ReSTe [F-43m], (001) surface, 15.3 Å film | DFT-PBE | surface energy γ 0.49 J m-2
B2NP [P3m1], (11-20) surface, 5.8 Å film | DFT-PBE (remark: doubtful: it includes the strain energy of another functional's geometry) | surface energy γ -0.51 J m-2
BaCdSbF [P4/nmm], (100) surface, 6.8 Å film | PET-OMat-S (machine-learned potential) | surface energy γ 0.45 J m-2
ScYN₂ (110) [P4/mmm, #123], 7.0 Å film | SevenNet-0+D3(BJ) (machine-learned potential) | surface energy γ 1.44 J m-2